TiNbCN in R3m
functional: PBEsol
ΔH_f: -1.21 eV per atom